orthorhombic Ta-Ti-W-Mo compound Ta4TiWMo10 (space group Cmmm, No. 65); r2SCAN+D3(BJ)-ATM+SOC (remark: doubtful: it includes the strain energy of another functional's geometry); mixing energy relative to Ta$_{2}$TiMo$_{5}$ and Ta$_{2}$WMo$_{5}$ in the I4/mmm structure -5.952 meV per atom